1. Ca4In2Te5 [R-3m]: HSE calculated band gap 0.87 eV
2. Mg4Hf11N16 [I4/mmm]: r²SCAN contrast of the reflectance between polarisations at 555 nm 14 points
3. GaAlN2 [R3m], temperature: 300, grain: 20: r²SCAN lattice thermal conductivity along c at 300 K by the Boltzmann equation in r2SCAN 77.14 W/(m K)
4. Sr2Pb2CePrCu3O10 [Cm]: r2SCAN+U volume 14.6 Å³ per atom
5. Mn2IrBe3 [P63/mmc]: r²SCAN largest atomic moment 3.60 μB, magnetisation 0.00 T, size of the spin polarisation at Fermi level 0.00 %, lead of parallel spins over the best other order -253 meV per magnetic atom
6. KNi2CoO6 [P1]: r2SCAN+U bulk modulus 71 GPa
7. ScBeZn (0001) [P-6m2]: r²SCAN surface energy 1.61 J/m²
8. Ti2InN [P6_3/mmc]: r²SCAN resistivity at 300 K of a square wire 8 nm wide in r2SCAN 54.6 μΩ cm